Simulation summary

HgCd3S4 (space group P-43m) / r2SCAN+rVV10 and r2SCAN / strongest Raman line: 218 cm-1 / strongest Raman line percent of area: 66 / strongest Raman line efficiency: 420 ×10⁻⁹ per cm per sr / total Raman efficiency: 640 ×10⁻⁹ per cm per sr / mean electronic permittivity: 6.26
BaSrCu2Se2F2 (space group P4mm) / r2SCAN / strongest Raman line: 97 cm-1 / strongest Raman line percent of area: 49 / strongest Raman line efficiency: 810 ×10⁻⁹ per cm per sr / total Raman efficiency: 1600 ×10⁻⁹ per cm per sr / mean electronic permittivity: 5.42
Tb(HCO2)3 (space group R3m) / r2SCAN / strongest Raman line: 3063 cm-1 / strongest Raman line percent of area: 27 / strongest Raman line efficiency: 99 ×10⁻⁹ per cm per sr / total Raman efficiency: 370 ×10⁻⁹ per cm per sr / mean electronic permittivity: 2.97
RbCa(CO3)F (space group P-62m) / r2SCAN / strongest Raman line: 65 cm-1 / strongest Raman line percent of area: 31 / strongest Raman line efficiency: 36 ×10⁻⁹ per cm per sr / total Raman efficiency: 120 ×10⁻⁹ per cm per sr / mean electronic permittivity: 2.34
AlSbO4 (space group I41md) / r2SCAN / strongest Raman line: 777 cm-1 / strongest Raman line percent of area: 33 / strongest Raman line efficiency: 96 ×10⁻⁹ per cm per sr / total Raman efficiency: 290 ×10⁻⁹ per cm per sr / mean electronic permittivity: 3.67
Au2(SeO3)2(SeO4) (space group Cmc21) / r2SCAN+rVV10 and r2SCAN / strongest Raman line: 528 cm-1 / strongest Raman line percent of area: 22 / strongest Raman line efficiency: 940 ×10⁻⁹ per cm per sr / total Raman efficiency: 4200 ×10⁻⁹ per cm per sr / mean electronic permittivity: 4.35
BiGa3(BO3)4 (space group R32) / r2SCAN / strongest Raman line: 638 cm-1 / strongest Raman line percent of area: 21 / strongest Raman line efficiency: 16 ×10⁻⁹ per cm per sr / total Raman efficiency: 74 ×10⁻⁹ per cm per sr / mean electronic permittivity: 3.71
BaGeOF4 (space group Pbcm) / r2SCAN / strongest Raman line: 591 cm-1 / strongest Raman line percent of area: 27 / strongest Raman line efficiency: 31 ×10⁻⁹ per cm per sr / total Raman efficiency: 120 ×10⁻⁹ per cm per sr / mean electronic permittivity: 2.55
MgZn2O3 (space group Cc) / r2SCAN / strongest Raman line: 160 cm-1 / strongest Raman line percent of area: 12 / strongest Raman line efficiency: 3.7 ×10⁻⁹ per cm per sr / total Raman efficiency: 32 ×10⁻⁹ per cm per sr / mean electronic permittivity: 3.69
CaYAl3O7 (space group P21) / r2SCAN / strongest Raman line: 615 cm-1 / strongest Raman line percent of area: 16 / strongest Raman line efficiency: 15 ×10⁻⁹ per cm per sr / total Raman efficiency: 99 ×10⁻⁹ per cm per sr / mean electronic permittivity: 3.07
sulvanite Cu3VS4 (space group P-43m) / r2SCAN / strongest Raman line: 396 cm-1 / strongest Raman line percent of area: 53 / strongest Raman line efficiency: 3200 ×10⁻⁹ per cm per sr / total Raman efficiency: 6000 ×10⁻⁹ per cm per sr / mean electronic permittivity: 6.84
Ga5P3Te2S (space group Pmm2) / r2SCAN / strongest Raman line: 104 cm-1 / strongest Raman line percent of area: 38 / strongest Raman line efficiency: 5000 ×10⁻⁹ per cm per sr / total Raman efficiency: 13000 ×10⁻⁹ per cm per sr / mean electronic permittivity: 9.14
ZrTiO4 (space group P21212) / r2SCAN / strongest Raman line: 489 cm-1 / strongest Raman line percent of area: 13 / strongest Raman line efficiency: 370 ×10⁻⁹ per cm per sr / total Raman efficiency: 2800 ×10⁻⁹ per cm per sr / mean electronic permittivity: 5.65
ScSnNbO6 (space group P42nm) / r2SCAN / strongest Raman line: 598 cm-1 / strongest Raman line percent of area: 25 / strongest Raman line efficiency: 190 ×10⁻⁹ per cm per sr / total Raman efficiency: 750 ×10⁻⁹ per cm per sr / mean electronic permittivity: 4.82
W3MoS8 (space group P-6m2) / r2SCAN+rVV10 and r2SCAN / strongest Raman line: 356 cm-1 / strongest Raman line percent of area: 39 / strongest Raman line efficiency: 1500 ×10⁻⁹ per cm per sr / total Raman efficiency: 3700 ×10⁻⁹ per cm per sr / mean electronic permittivity: 10.92
leiteite ZnAs2O4 / r2SCAN+rVV10 and r2SCAN / strongest Raman line: 462 cm-1 / strongest Raman line percent of area: 39 / strongest Raman line efficiency: 470 ×10⁻⁹ per cm per sr / total Raman efficiency: 1200 ×10⁻⁹ per cm per sr / mean electronic permittivity: 3.83
Al2SiTe (space group I-42d) / r2SCAN+rVV10 and r2SCAN / strongest Raman line: 296 cm-1 / strongest Raman line percent of area: 30 / strongest Raman line efficiency: 710 ×10⁻⁹ per cm per sr / total Raman efficiency: 2400 ×10⁻⁹ per cm per sr / mean electronic permittivity: 9.69
InAlSe3 (space group Cmc21) / r2SCAN+rVV10 and r2SCAN / strongest Raman line: 81 cm-1 / strongest Raman line percent of area: 28 / strongest Raman line efficiency: 2200 ×10⁻⁹ per cm per sr / total Raman efficiency: 7700 ×10⁻⁹ per cm per sr / mean electronic permittivity: 6.73
BeSeO3·H2O (space group P212121) / r2SCAN / strongest Raman line: 876 cm-1 / strongest Raman line percent of area: 19 / strongest Raman line efficiency: 110 ×10⁻⁹ per cm per sr / total Raman efficiency: 590 ×10⁻⁹ per cm per sr / mean electronic permittivity: 2.80
AgBiSeS (space group P63mc) / r2SCAN+rVV10 and r2SCAN / strongest Raman line: 102 cm-1 / strongest Raman line percent of area: 44 / strongest Raman line efficiency: 17000 ×10⁻⁹ per cm per sr / total Raman efficiency: 39000 ×10⁻⁹ per cm per sr / mean electronic permittivity: 12.75
ScSbSe3 (space group R3m) / r2SCAN+rVV10 and r2SCAN / strongest Raman line: 94 cm-1 / strongest Raman line percent of area: 29 / strongest Raman line efficiency: 18000 ×10⁻⁹ per cm per sr / total Raman efficiency: 64000 ×10⁻⁹ per cm per sr / mean electronic permittivity: 12.17
YCo3O6 (space group C2/m) / r2SCAN+U and r2SCAN / strongest Raman line: 530 cm-1 / strongest Raman line percent of area: 23 / strongest Raman line efficiency: 210 ×10⁻⁹ per cm per sr / total Raman efficiency: 890 ×10⁻⁹ per cm per sr / mean electronic permittivity: 5.30
Ga3O3(AsO4) (space group R3m) / r2SCAN / strongest Raman line: 967 cm-1 / strongest Raman line percent of area: 26 / strongest Raman line efficiency: 74 ×10⁻⁹ per cm per sr / total Raman efficiency: 280 ×10⁻⁹ per cm per sr / mean electronic permittivity: 3.46
Na2Se2 (space group P63/mmc) / r2SCAN+rVV10 and r2SCAN / strongest Raman line: 252 cm-1 / strongest Raman line percent of area: 57 / strongest Raman line efficiency: 13000 ×10⁻⁹ per cm per sr / total Raman efficiency: 23000 ×10⁻⁹ per cm per sr / mean electronic permittivity: 5.06